Simulation summary

Calculations on an O vacancy near the interface of orthorhombic HfO2(100) on amorphous SiO2 (5.7 Å into the orthorhombic HfO2 from interface 2, at a site bonded to 3 Hf) with HSE (remark: one site in one model; a metastable level; this method missed its lab check) yield an ε(-1/-2) − E_VBM, a-SiO2 of 5.68 eV and an E_CBM(a-SiO2) − ε(-1/-2) of 1.79 eV. With HSE, we obtain for an O vacancy near the monoclinic-ZrO2(001)/amorphous-SiO2 interface (m-ZrO2, 0.8 Å from interface 2, 2×Zr coordination) (remark: one site in one model; this method missed its lab check) an ε(+1/0) − E_VBM, a-SiO2 of 5.00 eV, an E_CBM(a-SiO2) − ε(+1/0) of 2.47 eV, a (0/-1) charge transition level above the VBM of monoclinic ZrO2 of 5.07 eV, a depth of the 0/-1 charge transition level (CTL) below the CB edge of monoclinic ZrO2 of 0.14 eV, an ε(0/-1) − E_VBM, a-SiO2 of 5.69 eV and an E_CBM(a-SiO2) − ε(0/-1) of 1.78 eV. Calculations on H_i in the interfacial region of SiO2 on Ge(001) (7.2 Å into Ge from interface 2, 2 Ge bonds at q = +1, 1 Ge bonds at q = -1) with HSE (remark: one site in one model; a metastable level; this method missed its lab check) yield an ε(0/-1) − E_VBM, a-SiO2 of 4.01 eV and an E_CBM(a-SiO2) − ε(0/-1) of 3.46 eV. Calculations on substitutional Si on the C site near the SiO2/4H-SiC(1-100) interface (in 4H-SiC, 0.7 Å from interface 1, site coordinated by 4 Si) with HSE (remark: one site in one model; one charge is only metastable; includes a wider rearrangement of the stack; this method missed its lab check) yield an ε(+3/+2) − E_VBM, a-SiO2 of 1.88 eV and an E_CBM(a-SiO2) − ε(+3/+2) of 5.59 eV.